Task: estimate the r2SCAN molecular dynamics result for the recoil ejection of AlF from the surface of clean Al(110) surface after addition of 8.9 F/nm² (kick along the outward normal to the group AlF as a whole, which has 4 Al-F and 1 Al-Al bonds to the surface and whose Al lies 1.43 Å below the highest atom, 0.90 nm² cell at 0 K, one trajectory after a recoil of 11.63 eV).
Answer: rise of the AlF (at 7.77 fs) 0.53 Å, rise of the AlF (at 15.92 fs) 1.02 Å, rise of the AlF (at 26.68 fs) 1.57 Å, rise of the AlF (at 37.68 fs) 2.06 Å, rise of the AlF (at 50.56 fs) 2.55 Å and rise of the AlF (at 65.28 fs) 3.03 Å